With MACE-MPA-0 (machine-learned potential), we obtain for Ca4Cu2S5O (C2/m) a formation energy of -1.53 eV per atom.